Calculated properties

Q: What does DFT-r2SCAN give for tetragonal W₂SiP in P4mm?
A: The formation energy is -0.25 eV/atom.

Q: What does RPA@r2SCAN give for MgTlO6Cl in P312?
A: The formation energy is -0.33 eV/atom.

Q: What does PET-MAD-S 1.6 (machine-learned potential) give for orthorhombic Ga₂Al₂As₃Sb in Amm2?
A: The formation energy is -0.43 eV/atom.

Q: What does MACE-MPA-0 (machine-learned potential) give for tetragonal BaCu₂P₄ in I4/mmm?
A: The formation energy is -0.45 eV/atom.

Q: What does DFT-PBEsol give for BaLaCu2Ge2 in P-3m1?
A: The formation energy is -0.53 eV/atom.

Task: estimate the WC result for monoclinic TaNbAsP in Pc (remark: doubtful: it includes the strain energy of another functional's geometry).
Answer: formation energy -0.85 eV/atom

Q: What does OFR2 give for orthorhombic Pt₃GeSi₂ in C222 (remark: doubtful)?
A: The formation energy is -0.35 eV/atom.

Q: What does DFT-PBEsol give for ZrRhPdPt in Pmmm?
A: The formation energy is -0.89 eV/atom.

Q: What does PET-MAD-S 1.6 (machine-learned potential) give for orthorhombic MgTaAu₂ in Pmmm?
A: The formation energy is -0.27 eV/atom.

Task: estimate the DFT-HSE06 result for monoclinic Mg₃HfZr₅N₃ in Cm.
Answer: formation energy -0.94 eV/atom

Q: What does DFT-r2SCAN give for orthorhombic In₂Al₂P₃As in Pmm2?
A: The formation energy is -0.53 eV/atom.

Q: What does rVV10 give for monoclinic Bi₈Te₉S₃ in Pm?
A: The formation energy is -0.23 eV/atom.

Q: What does DFT-r2SCAN give for monoclinic TiTaNb₂W₄ in C2/m?
A: The formation energy is -0.02 eV/atom.

Task: estimate the DFT-r2SCAN result for trigonal Co₂Zn₂Si in P-3m1.
Answer: formation energy -0.09 eV/atom

Task: estimate the DFT-r2SCAN result for trigonal Co₃Ag₂Cu₃ in P3m1.
Answer: formation energy 0.19 eV/atom

Q: What does PET-MAD-S 1.6 (machine-learned potential) give for Ta3Ir4Cu in Pmmm?
A: The formation energy is -0.51 eV/atom.